Simulation summary

tetragonal ordered Na₀.₅Li₀.₅Cl (P4/mmm), biaxially strained by -4.5% in the (001) plane | WC | theoretical minimum direct band gap: 5.651 eV
monoclinic ordered Mg₀.₁₂₅Hg₀.₃₇₅Zn₀.₅S (Pm), +1.5% uniaxial deformation along [100] | GGA-PBEsol | electron effective mass m*: 0.11 m_0
orthorhombic ordered Ga₀.₇₅Al₀.₂₅P (Amm2), at 1.5 gigapascals | GGA-PBEsol | volume per atom: 20 A^3/atom
monoclinic ordered Sn₀.₂₅Ge₀.₂₅Si₀.₅O₂ (C2), biaxially strained by -1.5% in the (001) plane | rigid-ion Morse (force field) | volume per atom: 19 A^3/atom
trigonal CuAgCo (P3m1) | GGA-PBEsol (remark: not the ground state) | volume per atom: 13 A^3/atom
monoclinic ordered CsSn₂Cl₂.₅Br₂.₅ (Cm), -1.2% uniaxial deformation along [100] | HSE06@PBE | theoretical energy gap: 3.8 eV
orthorhombic VAsBr (Cmmm) | GGA-PBEsol | density of states within about 0.4 eV of the Fermi energy: 0.618 states/eV per atom | maximum site-projected spin moment: 1.546 μ_B
cubic ordered Mg₀.₅Zn₀.₅Rh₂O₄ (F4̄3m) | HSE06@PBE | theoretical minimum direct band gap: 2.647 eV
trigonal ordered InP₀.₅As₀.₅ (P3m1) | HSE | theoretical energy gap: 0.8 eV
hexagonal VWS₂Se₂ (P6̄m2) | PBE+D3(BJ) | ΔEf: -0.8 eV atom⁻¹
GeBiSbS₄, 2D sheet | HSE (remark: doubtful: the step to a band edge, which was taken from another method's bands, may not hold here) | ionisation energy: 6.3 eV
rhombohedral WIn₆O₁₂ (R3̄), +0.5% uniaxial deformation along [11̄00] | SevenNet-l3i5+D3(BJ) (machine-learned potential) | elastic strain energy: 0.137 meV atom⁻¹ | axial stress under uniaxial loading (tensile positive): 0.691 GPa
monoclinic ordered Ge₀.₅Sn₁.₅SiN₄ (C2), biaxially strained by -1.5% in the (001) plane | GGA-PBEsol | unit cell dimension a: 9.614 Å | b: 7.032 Å | c: 6.769 Å | calculated density: 5.892 g/cm3 | mean NN distance: 1.810 Å | minimum first-shell distance around Sn: 2.009 Å
rhombohedral Ni₄Pt₂Fe (R3̄m), biaxially strained by -2.4% in the (0001) plane | r²SCAN | net magnetization: 1.0 μB per atom
W4MoC5 (Cm) | MACE-MPA-0 (machine-learned potential) | ΔEf: -0.1 eV atom⁻¹
cubic ordered Sn₀.₁₂₅Si₀.₈₇₅ (P4̄3m), +0.5% uniaxial deformation along [110] | PET-OMat-S (machine-learned potential) | elastic strain energy: 0.146 meV atom⁻¹ | axial stress under uniaxial loading (tensile positive): 0.544 GPa
tetragonal SnHfPb₂O₆ (I4/m) | MACE-MPA-0 (machine-learned potential) | ΔEf: -2.1 eV atom⁻¹
Mn3As4O6F6 (I-43m) | r²SCAN | maximum site-projected spin moment: 4.590 μ_B
EuGa3Al (I4mm), +2.4% uniaxial strain along [001], other dimensions held | GGA-PBE | maximum site-projected spin moment: 6.566 μ_B | elastic strain energy: 3.548 meV atom⁻¹ | axial stress under uniaxial loading (tensile positive): 2.385 GPa
orthorhombic PVO₄ (Cmcm), biaxially strained by -2.25% in the (001) plane | r²SCAN | largest O–ligand distance in the first coordination shell: 1.551 Å | lattice strain perpendicular to the (001) planes: 2.049 %
In2PSb (P3m1), P3m1 order with 38% unlike pairs | revPBE (remark: doubtful: it includes the strain energy of another functional's geometry) | ΔE relative to the P3m1 ordered structure (25% unlike pairs): 2.320 meV atom⁻¹
Ge3Si3N8 (R3), -1.5% uniaxial strain along [0001] | GGA-PBEsol | reciprocal of the direction-averaged inverse hole effective mass: 1.351 m_0 | elastic strain energy: 3.262 meV atom⁻¹ | axial stress under uniaxial loading (tensile positive): -6.532 GPa
monoclinic FeRbPBr (Cc) | GGA-PBEsol (remark: doubtful) | unit cell dimension a: 7.323 Å | b: 11.81 Å | c: 5.238 Å | calculated density: 3.959 g/cm3 | mean NN distance: 2.479 Å | conventional-cell β: 110.9 deg
trigonal Mo₂Nb (P3̄m1), biaxially strained by +3.6% in the (0001) plane | GGA-PBEsol | volume per atom: 17 A^3/atom